First-principles data

initially bare TiN(100), then modified (N replaced by O: 5.6 per nm²), recoil ejection of O from the surface, kick along the outward normal to the O atom, which has 5 O-Ti bonds to the surface and lies 0.16 Å below the highest atom, 0.71 nm² cell at 0 K, one trajectory after a recoil of 9.549 eV; r2SCAN molecular dynamics; force pulling the O back (at 5.07 fs): 1.61 eV/Å; force pulling the O back (at 10.37 fs): 2.98 eV/Å; force pulling the O back (at 15.19 fs): 3.68 eV/Å; force pulling the O back (at 21.84 fs): 3.59 eV/Å; force pulling the O back (at 29.98 fs): 2.17 eV/Å; force pulling the O back (at 38.12 fs): 1.31 eV/Å
rearranged form of bare monoclinic HfO2(001), recoil ejection of O from the surface, kick along the outward normal to the O atom, which has 2 O-Hf bonds to the surface and is outermost, 1.06 nm² cell at 0 K, one trajectory after a recoil of 10.43 eV; r2SCAN molecular dynamics; force pulling the O back (at 4.94 fs): 5.80 eV/Å; force pulling the O back (at 10.77 fs): 6.15 eV/Å; force pulling the O back (at 17.06 fs): 3.10 eV/Å; force pulling the O back (at 26.51 fs): 1.82 eV/Å; force pulling the O back (at 38.19 fs): 1.11 eV/Å; force pulling the O back (at 52.41 fs): 0.55 eV/Å
fluorinated monoclinic ZrO2(001), with 7.5 bridging F per nm², recoil ejection of O from the surface, individual trajectory of oxygen recoiling perpendicularly outward from 0.22 Å below the slab's highest atom, initial kinetic energy 10.43 eV, 2 O–Zr bonds to the surface, 0 K, 1.07 nm² cell; r2SCAN molecular dynamics; force pulling the O back (at 65.07 fs): 0.34 eV/Å
α-cristobalite SiO2(101) with 4.9 single silanols per nm², recoil ejection of O from the surface, individual trajectory of oxygen recoiling perpendicularly outward from 1.50 Å below the slab's highest atom, initial kinetic energy 12.07 eV, 2 O–Si bonds to the surface, 0 K, 1.63 nm² cell; r2SCAN molecular dynamics; force pulling the O back (at 4.57 fs): 6.06 eV/Å; force pulling the O back (at 9.87 fs): 7.76 eV/Å; force pulling the O back (at 15.67 fs): 5.29 eV/Å; force pulling the O back (at 26.07 fs): 1.79 eV/Å; force pulling the O back (at 38.07 fs): 1.21 eV/Å; force pulling the O back (at 53.07 fs): 0.69 eV/Å